Simulation summary

single Co adatom on Cu(100) with 0.25 ML Ir substituted into the top layer | RPBE (remark: the same calculation in r2SCAN+rVV10 missed its lab check on metal adatoms; the adatom is partly embedded, or the surface buckles under it; the added element's arrangement is assumed) | atomic adsorption energy with respect to the isolated atom (negative means binding): -3.404 eV
Nb monomer on Ag(100) | RPBE (remark: the same calculation in r2SCAN+rVV10 missed its lab check on metal adatoms) | atomic adsorption energy with respect to the isolated atom (negative means binding): -2.479 eV
Zn monomer on Rh(110) | PBEsol (remark: the same calculation in r2SCAN+rVV10 missed its lab check on metal adatoms) | atomic adsorption energy with respect to the isolated atom (negative means binding): -2.668 eV
isolated Au adatom on W(110) under 3% biaxial tensile strain | r2SCAN+rVV10 (remark: this method missed its lab check on metal adatoms) | atomic adsorption energy with respect to the isolated atom (negative means binding): -4.307 eV
isolated Sb adatom on a 1T-ZrS₂ monolayer | PBEsol (remark: not checked against measurements) | atomic adsorption energy with respect to the isolated atom (negative means binding): -1.447 eV
C monomer on Ir(110) | r2SCAN+rVV10 (remark: not checked against measurements; the program warned about an electronic state; the slab's magnetism may be an artefact) | atomic adsorption energy with respect to the isolated atom (negative means binding): -7.379 eV
one Al atom on an otherwise adsorbate-free monoclinic ZrO₂(1̄11) slab | HSE06+D3(BJ)//r2SCAN+rVV10 (remark: the same calculation in r2SCAN+rVV10 missed its lab check on metal adatoms) | atomic adsorption energy with respect to the isolated atom (negative means binding): -2.607 eV
a single Au adatom on Ru(10-10) | RPBE (remark: the same calculation in r2SCAN+rVV10 missed its lab check on metal adatoms; the program warned about an electronic state; the slab's magnetism may be an artefact) | atomic adsorption energy with respect to the isolated atom (negative means binding): -2.917 eV
Si monomer on Re(0001) | r2SCAN+rVV10 (remark: not checked against measurements) | atomic adsorption energy with respect to the isolated atom (negative means binding): -5.521 eV
individual Bi atom on an uncovered ZrN(100) substrate | r2SCAN+rVV10 (remark: this method missed its lab check on metal adatoms; the program warned about an electronic state) | atomic adsorption energy with respect to the isolated atom (negative means binding): -3.015 eV
Re monomer on Ta(110) | PBEsol (remark: the same calculation in r2SCAN+rVV10 missed its lab check on metal adatoms) | atomic adsorption energy with respect to the isolated atom (negative means binding): -7.670 eV
Ag monomer on monolayer WS₂ | r2SCAN+rVV10 (remark: this method missed its lab check on metal adatoms) | atomic adsorption energy with respect to the isolated atom (negative means binding): -0.704 eV
a single Al adatom on bare anatase TiO2(101) | r2SCAN+rVV10 (remark: this method missed its lab check on metal adatoms; the adatom is metastable, as it's lower once it enters or rearranges the surface; it lies within the top layers, so is no ordinary adatom; the program warned about an electronic state) | atomic adsorption energy with respect to the isolated atom (negative means binding): -4.545 eV
Pb monomer on Pd(111) | RPBE (remark: the same calculation in r2SCAN+rVV10 missed its lab check on metal adatoms; the slab's magnetism may be an artefact) | atomic adsorption energy with respect to the isolated atom (negative means binding): -3.944 eV
Cl monomer on Pt(100) | r2SCAN+rVV10 (remark: not checked against measurements) | atomic adsorption energy with respect to the isolated atom (negative means binding): -3.478 eV
a single Co adatom on monolayer WSe2 under 1.5% of biaxial tension | rev-vdW-DF2 (remark: the same calculation in r2SCAN+rVV10 missed its lab check on metal adatoms; the adatom is metastable, as it's lower once it enters or rearranges the surface) | atomic adsorption energy with respect to the isolated atom (negative means binding): -2.148 eV
Ga monomer on Hf(0001) | RPBE (remark: the same calculation in r2SCAN+rVV10 missed its lab check on metal adatoms; the slab's magnetism may be an artefact) | atomic adsorption energy with respect to the isolated atom (negative means binding): -2.853 eV
isolated Mn adatom on Au(111) under 1.5% biaxial tensile strain | PBEsol (remark: the same calculation in r2SCAN+rVV10 missed its lab check on metal adatoms) | atomic adsorption energy with respect to the isolated atom (negative means binding): -3.133 eV
a single W adatom on Al(111) under 1.5% of biaxial compression | r2SCAN+rVV10 (remark: this method missed its lab check on metal adatoms; the adatom is metastable, as it's lower once it enters or rearranges the surface) | atomic adsorption energy with respect to the isolated atom (negative means binding): -3.553 eV
a single Au adatom on Co(0001) under 1.5% of biaxial tension | RPBE (remark: the same calculation in r2SCAN+rVV10 missed its lab check on metal adatoms) | atomic adsorption energy with respect to the isolated atom (negative means binding): -2.615 eV
Cu monomer on Fe(100) | r2SCAN+rVV10 (remark: this method missed its lab check on metal adatoms) | atomic adsorption energy with respect to the isolated atom (negative means binding): -3.480 eV
S monomer on monolayer MoTe₂ | r2SCAN+rVV10 (remark: not checked against measurements) | atomic adsorption energy with respect to the isolated atom (negative means binding): -2.105 eV
N monomer on Os(0001) | r2SCAN+rVV10 (remark: not checked against measurements) | atomic adsorption energy with respect to the isolated atom (negative means binding): -6.024 eV
isolated In adatom on TiN(111) with F adsorbed at full coverage on the would-be N sites of the next layer | rev-vdW-DF2 (remark: the same calculation in r2SCAN+rVV10 missed its lab check on metal adatoms; an idealized termination) | atomic adsorption energy with respect to the isolated atom (negative means binding): -1.061 eV